Simulation summary

Task: estimate the r2SCAN result for Ru<sub>2</sub>MgY<sub>3</sub> in No. 123.
Answer: quadrupole coupling size (Ru) 23.5 MHz and highest NQR line (Ru) 7.05 MHz

Task: estimate the r2SCAN result for Au<sub>2</sub>TiHf in No. 99.
Answer: quadrupole coupling size (Ti) 12.5 MHz and highest NQR line (Ti) 2.68 MHz

Task: estimate the r2SCAN result for Rh<sub>2</sub>ZrLa in No. 123.
Answer: quadrupole coupling size (Zr) 10.8 MHz, highest NQR line (Zr) 3.23 MHz, field gradient Vzz (Rh) -0.59 ×10²¹ V/m² and field gradient's asymmetry (Rh) 0.00

Q: What does r2SCAN give for Bi<sub>2</sub>PdNi in No. 164?
A: The quadrupole coupling size (Pd) is 90.5 MHz, the highest NQR line (Pd) is 27.2 MHz, the field gradient Vzz (Bi) is 11.6 ×10²¹ V/m², the field gradient's asymmetry (Bi) is 0.00, the quadrupole coupling size (Bi) is 118 MHz and the highest NQR line (Bi) is 19.7 MHz.

Task: estimate the r2SCAN result for NbZn2Ga in P4/mmm.
Answer: quadrupole coupling size (Zn) 18.5 MHz, highest NQR line (Zn) 5.41 MHz, field gradient Vzz (Ga) 9.80 ×10²¹ V/m², field gradient's asymmetry (Ga) 0.00, quadrupole coupling size (Ga) 40.5 MHz and highest NQR line (Ga) 20.3 MHz

Task: estimate the r2SCAN result for InIrLa<sub>2</sub> in No. 123.
Answer: quadrupole coupling size (In) 232 MHz and highest NQR line (In) 38.7 MHz

Task: estimate the r2SCAN result for PdSrGe in No. 198.
Answer: quadrupole coupling size (Pd) 131 MHz, highest NQR line (Pd) 39.2 MHz, field gradient Vzz (Ge) 6.81 ×10²¹ V/m², field gradient's asymmetry (Ge) 0.00, quadrupole coupling size (Ge) 32.3 MHz and highest NQR line (Ge) 5.38 MHz

Task: estimate the r2SCAN result for MnCuLa<sub>2</sub>S<sub>5</sub> in No. 36.
Answer: quadrupole coupling size (Mn) 10.3 MHz and highest NQR line (Mn) 2.79 MHz

Q: What does r2SCAN give for Cu<sub>2</sub>MgSrSi<sub>2</sub> in No. 164?
A: The quadrupole coupling size (Mg) is 2.20 MHz, the highest NQR line (Mg) is 0.660 MHz, the field gradient Vzz (Cu) is 3.46 ×10²¹ V/m², the field gradient's asymmetry (Cu) is 0.00, the quadrupole coupling size (Cu) is 18.4 MHz and the highest NQR line (Cu) is 9.20 MHz.

Task: estimate the r2SCAN+rVV10 result for InIBr in No. 5.
Answer: quadrupole coupling size (Br) 242 MHz and highest NQR line (Br) 125 MHz

Task: estimate the r2SCAN result for Hf5GaSb3 in P63/mcm.
Answer: quadrupole coupling size (Sb) 53.1 MHz and highest NQR line (Sb) 14.5 MHz

Task: estimate the r2SCAN+rVV10 result for AgBiMgCl6 in P-31c.
Answer: quadrupole coupling size (Cl) 18.8 MHz and highest NQR line (Cl) 10.1 MHz